Crystal  Space group  Method  Calculated minimum direct energy gap [eV]
LiYSe2  No. 156  v2-sregTM  2.968